Calculated properties

Q: What does r2SCAN+rVV10 give for a neutral Ag vacancy in AgCdInSe3 [Cm]?
A: The change of the net moment by a vacancy is 0.00 μB.

Q: What does r2SCAN+rVV10 give for the (110) surface of ThBi [Pm-3m]?
A: The surface energy is 0.88 J/m².

Q: What does r2SCAN+rVV10 give for a (0001)-oriented surface of La₂NI₂ [R-3m]?
A: The surface energy is 0.13 J/m².

Task: estimate the DFT (r2SCAN) result for a (131)-oriented surface of Ni₅Si [Cmmm] (remark: on (131), next to Ni).
Answer: barrier to splitting adsorbed H2O in r2SCAN 0.86 eV, barrier to splitting gaseous H2O in r2SCAN 0.39 eV, energy of H2O's fragments side by side in r2SCAN -1.04 eV and transition-state energy for splitting H2O in r2SCAN 0.386 eV

Q: What does r2SCAN, harmonic give for Zr₃AgN [Cmcm]?
A: The lowest optical phonon at Γ (negative if imaginary) by r2SCAN is 89 cm⁻¹, the highest phonon at Γ without the LO shift by r2SCAN is 526 cm⁻¹, the lowest phonon among the waves that double the cell (negative if imaginary) by r2SCAN is 52 cm⁻¹, the most imaginary phonon (negative, or 0 if there is none) by r2SCAN is 0 cm⁻¹, the top of the phonon spectrum by r2SCAN is 531 cm⁻¹ and the mean phonon frequency by r2SCAN is 218 cm⁻¹.

Q: What does hybrid DFT (HSE06) give for HfMoN2 [P63/mmc]?
A: The computed band gap is 0.00 eV.

Task: estimate the hybrid DFT (HSE06) result for Cu3SbTe3 [R-3].
Answer: computed band gap 0.71 eV

Task: estimate the r2SCAN+U (on a learned potential's structures, which DFT didn't relax again where its forces were small, with any size correction from that potential's own relaxations) result for NiSnO₃ [R-3].
Answer: migration barrier for O by vacancies in all three directions 1.22 eV

Q: What does DFT (r2SCAN) give for LiHgAsO4 [Pnma]?
A: The bulk modulus is 71 GPa.

Task: estimate the G0W0 with spin-orbit coupling result for pseudowollastonite-type SrSiO₃.
Answer: computed band gap 7.85 eV

Task: estimate the DFT (PBEsol) result for Ba₂NbO₄ [I4/mmm].
Answer: volume 15.7 Å³ per atom

Q: What does DFT (r2SCAN) give for CaTaO₂N [Pmc2₁]?
A: The energy of formation is -2.67 eV per atom.

Q: What does r2SCAN+D4 give for laitakarite (Bi₄Se₃)?
A: The net moment is 0.00 μB per atom.

Task: estimate the DD-r2SCANH with spin-orbit coupling result for β-SrNH.
Answer: excess of the least direct gap over the band gap by DD-r2SCANH 0.03 eV

Task: estimate the DFT (r2SCAN) result for Rh₂InAl [P4/mmm].
Answer: density 9.72 g/cm³, energy above competing phases 25 meV/atom, cohesive energy 5.03 eV/atom and states at Fermi level 0.30 per eV per atom

Q: What does DFT (r2SCAN) give for DyFe4Al8 [I4/mmm] (remark: 4f moments left out)?
A: The largest atomic moment is 1.99 μB, the magnetisation is 0.43 T, the size of the spin polarisation at Fermi level is 46 % and the lead of parallel spins over the best other order is 5 meV per magnetic atom.